Computed values

V_O near the interfaces of SiO2 on the two polar faces of 4H-SiC, 5.2 Å into the amorphous SiO2 from interface 1, the Si face, (0001), of 4H-SiC against SiO2, total charge 0, reaction: Si-Si + HF → Si-F + H-Si | HSE (remark: one path at one site in one model; not checked against measurements) | energy of the initial state relative to the neutral site alone and HF in the gas: -0.07 eV | energy of the transition state relative to the neutral site alone and HF in the gas: 1.48 eV | energy of the final state relative to the neutral site alone and HF in the gas: -2.35 eV
regular In-O bond near the a-HfO2/a-InGaZn4O7 interface, 0.7 Å into the amorphous InGaZn4O7 from interface 2, total charge 0, reaction: among the atoms of In-O + HF, a step that breaks Ga-F, Zn-O, Zn-O, Zn-O, O-Hf, Hf-O, Hf-O and O-H and forms Zn-F, Zn-O, Zn-O, O-Hf, O-Hf, Hf-O, Hf-O and O-H | RPBE (remark: one path at one site in one model; an end point may not be fully relaxed; may include a change elsewhere in the stack; not checked against measurements) | energy of the initial state relative to the neutral site alone and HF in the gas: -0.25 eV | energy of the final state relative to the neutral site alone and HF in the gas: 0.07 eV
defect-free In-O bonding site near the interface of an a-SiO2 film on a-InGaZnO4 (model 2), 0.4 Å into the amorphous SiO2 from interface 1, total charge 0, reaction: In-O + HF → In-F + H-O | r²SCAN (remark: one path at one site in one model; the bonds that change differ from those named; not checked against measurements) | energy of the initial state relative to the neutral site alone and HF in the gas: -0.19 eV | energy of the transition state relative to the neutral site alone and HF in the gas: 1.04 eV
an O vacancy near the interface of SiO2 on Si(001) (model 2), 1.4 Å into the Si from interface 1, total charge 0, reaction: Si-Si + HF → Si-F + H-Si | RPBE (remark: one path at one site in one model; may include a change elsewhere in the stack; not checked against measurements) | energy of the initial state relative to the neutral site alone and HF in the gas: 0.25 eV | energy of the transition state relative to the neutral site alone and HF in the gas: 1.62 eV | energy of the final state relative to the neutral site alone and HF in the gas: 0.03 eV
regular Si-O bond near the interface of HfO2/SiO2 on Si0.75Ge0.25(001) strained to Si, 0.5 Å into the amorphous SiO2 from interface 1, the upper (001) face of Si0.75Ge0.25 against SiO2, total charge 0, reaction: Si-O + HF → Si-F + H-O | RPBE (remark: one path at one site in one model; not checked against measurements) | energy of the initial state relative to the neutral site alone and HF in the gas: 0.26 eV | energy of the transition state relative to the neutral site alone and HF in the gas: 1.26 eV | energy of the final state relative to the neutral site alone and HF in the gas: 0.85 eV
missing O atom near the interface of a Si4O5N2 film on Si(001), 0.3 Å into the amorphous Si4O5N2 from interface 1, total charge 0, reaction: Si-Si + HF → Si-F + H-Si | RPBE (remark: one path at one site in one model; the reactants have a lower arrangement; not checked against measurements) | energy of the initial state relative to the neutral site alone and HF in the gas: 1.25 eV
a regular In-O bond near the interface of amorphous Al2O3 on amorphous InGaZn4O7, 2.0 Å into the amorphous InGaZn4O7 from interface 2, total charge 0, reaction: among the atoms of In-O + HF, a step that breaks In-O, Zn-F, Zn-O, Zn-O, O-H and Al-O and forms In-F, Zn-O, Zn-O, Zn-F, O-Al, Al-O and O-H | r²SCAN (remark: one path at one site in one model; not checked against measurements) | energy of the initial state relative to the neutral site alone and HF in the gas: -0.15 eV | energy of the final state relative to the neutral site alone and HF in the gas: -0.67 eV
regular Ga-O bond near the a-Al2O3/a-InGaZnO4 interface, 2.3 Å into the amorphous InGaZnO4 from interface 1, total charge 0, reaction: among the atoms of Ga-O + HF, a step that breaks Ga-O and O-H and forms O-H | r²SCAN (remark: one path at one site in one model; not checked against measurements) | energy of the initial state relative to the neutral site alone and HF in the gas: -0.35 eV | energy of the final state relative to the neutral site alone and HF in the gas: -0.51 eV
a regular Hf-O bond near the interface of amorphous HfO2 on amorphous In2O3, 2.0 Å into the amorphous HfO2 from interface 1, total charge 0, reaction: among the atoms of Hf-O + HF, a step that breaks In-O, In-O, In-O, In-O, In-O, Hf-O, Hf-O, Hf-F, Hf-O, Hf-O and Hf-F and forms In-O, In-O, In-O, In-O, Hf-O, Hf-O, Hf-F, Hf-F, Hf-O and Hf-O | HISS (remark: one path at one site in one model; may include a change elsewhere in the stack; not checked against measurements) | energy of the initial state relative to the neutral site alone and HF in the gas: -1.16 eV | energy of the final state relative to the neutral site alone and HF in the gas: -0.49 eV
regular Ge–Ge bond near the Ge(001)/GeO2 interface, 1.1 Å into the Ge from interface 1, total charge 0, reaction: Ge-Ge + HF → Ge-F + H-Ge | RPBE (remark: one path at one site in one model; not checked against measurements) | energy of the initial state relative to the neutral site alone and HF in the gas: 0.21 eV | energy of the final state relative to the neutral site alone and HF in the gas: 1.66 eV
V_O near the m-HfO2(001)/a-SiO2 interface, 2.2 Å into the amorphous SiO2 from interface 1, total charge 0, reaction: among the atoms of Si-Si + HF, a step that breaks Hf-F, O-Si, Si-F, Si-O and Si-H and forms Si-H and Si-F | HSE (remark: one path at one site in one model; not checked against measurements) | energy of the initial state relative to the neutral site alone and HF in the gas: -3.38 eV | energy of the final state relative to the neutral site alone and HF in the gas: -1.49 eV
a regular In-O bond near the interface of amorphous HfO2 on amorphous In3GaZn2O8, 2.3 Å into the amorphous In3GaZn2O8 from interface 1, total charge 0, reaction: among the atoms of In-O + HF, a step that breaks O-H and forms O-H | HISS (remark: one path at one site in one model; not checked against measurements) | energy of the initial state relative to the neutral site alone and HF in the gas: -0.27 eV | energy of the final state relative to the neutral site alone and HF in the gas: 0.20 eV
O vacancy near the interface of HfO2/SiO2 on the (001) surface of Si, 0.3 Å into the Si from interface 1, the upper (001) face of Si against SiO2, total charge 0, reaction: Si-Si + HF → Si-F + H-Si | HSE (remark: one path at one site in one model; not checked against measurements) | energy of the initial state relative to the neutral site alone and HF in the gas: 0.36 eV | energy of the final state relative to the neutral site alone and HF in the gas: -0.04 eV
regular Al-O bond near the a-Al2O3/a-In3GaZn2O8 interface, 2.8 Å into the amorphous Al2O3 from interface 2, total charge 0, reaction: among the atoms of Al-O + HF, a step that breaks O-Al, Al-O, Al-O and O-H and forms Al-O, Al-O and O-H | RPBE (remark: one path at one site in one model; an end point may not be fully relaxed; not checked against measurements) | energy of the initial state relative to the neutral site alone and HF in the gas: 0.51 eV | energy of the final state relative to the neutral site alone and HF in the gas: 0.39 eV